compound, space group, case, theory, remark, result, experimental value
cubic Cs₂RuCl₆, Fm3̄m, -0.75% uniaxial strain along [001], PBE, -, total magnetic moment per atom 0.2 μ_B/atom, -
trigonal InAgCu₂, P3̄m1, -, PBEsol, doubtful, density of states within about 0.2 eV of the Fermi energy 0.295 states/eV per atom, -
tetragonal Cd₂ZnSe₃, I4̄m2, -, PET-MAD-S 1.6 (machine-learned potential), -, elastic constant C44 26.92 GPa; Poisson's ratio (Hill) 0.331; v_L (polycrystal) 3.778 km s⁻¹; v_t (polycrystal) 1.898 km s⁻¹; Debye temperature from elastic constants 212.1 K, -
trigonal CdCuO₂, P3m1, +2.4% uniaxial strain along [0001], rSCAN, -, density of states within about 0.2 eV of the Fermi energy 0.443 states/eV per atom; spin polarization P close to the Fermi level -79.06 %; largest atomic spin magnetic moment 0.624 μB, -
w-AlN, -, -, HSE06, -, theoretical smallest direct gap 5.343 eV, band gap 6.1 eV (direct)
hexagonal CeYCo₆B₄, P6/mmm, +3% biaxial strain in the (0001) plane, r²SCAN, -, cell volume per atom 11 A^3/atom, -
HfTiNbN3, I4mm, "+3% biaxial strain in the (110) plane, other dimensions held", PBEsol, doubtful, energy relative to the unstrained structure 37.59 meV/atom, -
tetragonal CuAlTe₂, I4̄2d, -2.4% uniaxial strain along [110], PBE+D3(BJ), -, theoretical bandgap 1.0 eV, unstrained CuAlTe2 (I-42d): band gap 2.06 eV (approximate)
tetragonal Rb₄HCl₃, P4/mmm, "-1.5% biaxial strain in the (100) plane, other dimensions held", PBEsol, without LO-TO splitting, top zone-centre optical mode 571 1/cm, -
trigonal NbSeTe, P3m1, +2.25% biaxial strain in the (0001) plane, PBE+D3(BJ), -, energy relative to the unstrained structure 10.87 meV/atom; half-trace of the in-plane stress tensor (compression negative) 3.372 GPa, -
AgI, -, ultrathin sheet, PBE, -, EA 3.6 eV, -
tetragonal GaAl₂As₃, I4̄m2, +2% biaxial strain in the (001) plane, GW (G₀W₀@PBE), -, theoretical bandgap 1.6 eV, -
tetragonal Sc₂O₂S, I4/mmm, -, PBE, -, lowest zone-center optical phonon frequency (negative if imaginary) -91.46 1/cm, -
monoclinic ordered Zr₀.₂₅Ti₀.₇₅O₂, Cm, +2.4% biaxial strain in the (100) plane, PET-OMat-S (machine-learned potential), -, cell volume per atom 13 A^3/atom, -
willemite-II Si3N4, I-43d, -, non-SCC DFTB (tight binding), -, energy relative to the P63/m phase 18.68 meV/atom, -
orthorhombic InGa₅As₆, Pmm2, +6.75% shear strain between [001] and [100], GFN1-xTB (tight binding), -, energy relative to the unstrained structure 11.75 meV/atom; τ_shear 2.369 GPa, -